Formula, Case, Functional, Remark, Result
"(-111) facet of monoclinic HfO2, bare before replacement of O by 2 Cl at 5.3 nm⁻²", "recoil ejection of HfCl3 from the surface, HfCl3 recoiling as a unit along the outward normal, bound to the surface by 3 Hf–Cl bonds, its Hf initially 1.59 Å below the uppermost atom, 1.31 nm² supercell at 0 K", r²SCAN, not checked against measurements, frozen-atom removal energy (to take neutral HfCl3 far away with every atom frozen) 6.36 eV
"originally bare, Si–O–Si-bridged α-quartz SiO2(0001) to which HCl has been added at 7.0 per nm²", "recoil ejection of H from the surface, kick along the outward normal to the H atom and not to its ligands, which has 1 H-Cl bond to the surface or its ligands and lies 0.05 Å below the highest atom, 1.44 nm² cell at 0 K", PBEsol on r2SCAN geometries, not checked against measurements, frozen-atom removal energy (to take neutral H far away with every atom frozen) 4.80 eV
"Br-substituted H:Si(100)-(2×1) (3.4 Br/nm² replacing H, originally one H per dimer atom)", "recoil ejection of SiBr from the surface, entire SiBr fragment knocked perpendicularly away from the surface, initially held by 3 Si–Si bonds with its Si atom 2.07 Å lower than the highest atom, lateral cell area 1.18 nm², 0 K", r2SCAN+rVV10 on r2SCAN geometries, the same calculation in r2SCAN missed its lab check on differences between elements' cohesive energies, frozen-atom removal energy (to take neutral SiBr far away with every atom frozen) 6.66 eV
surface obtained by adding 6.1 O atoms per nm² to bare Cu(111), "recoil ejection of O from the surface, outermost O atom with 3 O-Cu bonds to the surface, recoil along the outward surface normal, 0.66 nm² cell, 0 K", r²SCAN, this method missed its lab check on differences between elements' cohesive energies, frozen-atom removal energy (to take neutral O far away with every atom frozen) 4.48 eV
bare Pt(111) surface, "recoil ejection of Pt from the surface, θ_kick = 25° (outward normal = 0°), random open azimuth, outermost Pt held to the surface by 9 Pt-Pt bonds, 0.80 nm² lateral cell, 0 K", PBEsol on r2SCAN geometries, the same calculation in r2SCAN missed its lab check on differences between elements' cohesive energies, frozen-atom removal energy (to take neutral Pt far away with every atom frozen) 7.94 eV
monolayer of MoS2, "recoil ejection of Mo from the surface, kick along the outward normal to the Mo atom, which has 6 Mo-S bonds to the surface and lies 1.56 Å below the highest atom, 1.40 nm² cell at 0 K", RPBE on r2SCAN geometries, not checked against measurements, frozen-atom removal energy (to take neutral Mo far away with every atom frozen) 13.22 eV
surface obtained by adding 10.1 Cl atoms per nm² to bare Mo(100), "recoil ejection of Cl from the surface, outermost Cl atom with 2 Cl-Mo bonds to the surface, recoil along the outward surface normal, 0.79 nm² cell, 0 K", r²SCAN, this method missed its lab check on differences between elements' cohesive energies, frozen-atom removal energy (to take neutral Cl far away with every atom frozen) 3.86 eV
clean (100) surface of Si0.5Ge0.5 with a p(2×2) arrangement of buckled dimers, "recoil ejection of Si from the surface, kick along the outward normal to the Si atom, which has 3 Si-Ge and 1 Si-Si bonds to the surface and lies 1.55 Å below the highest atom, 1.22 nm² cell at 0 K", r2SCAN+rVV10 on r2SCAN geometries, not checked against measurements, frozen-atom removal energy (to take neutral Si far away with every atom frozen) 7.58 eV